First-principles data

- ZrHfSbAs (P-3m1), (11-20) slab, 9.7 Å thin film: rev-vdW-DF2 electronic density of states near the Fermi level (within about 0.2 eV) 0.512 states/eV per atom
- BaAlSnH (barium aluminum tin hydride), slab model of the (11-20) surface, ca. 11 Å thick, in the ordered crystal's own setting, outermost H sites occupied by F: HISS calculated Eg^dir 1.004 eV
- MgGa2SnN4 (magnesium gallium tin nitride) (Pm): revTPSS calculated widest gap in the density of states around EF 0.890 eV, calculated energy gap between occupied and unoccupied states 0.890 eV
- Ag8InGaSn2Sb4 (Fmm2): LDA electronic density of states near the Fermi level (within about 0.4 eV) 0.333 states/eV per atom